Computed values

| Crystal | Case | Theory | Remark | Core-level Cl 2p3/2 binding energy (from the vacuum level of the adsorbate-free surface, calibrated to one measured line) [eV] |
|---|---|---|---|---|
| β-Si3N4(10-10) surface with 4.5 NH2 and 4.5 NH groups per nm² | Cl atom (bonded to Si; one of 4 alike) of intact adsorbed SiCl4, surface coverage 0.76 nm⁻² | r²SCAN ΔSCF on r²SCAN+rVV10 geometries | its lab check passed, but had no case like this | 202.45 |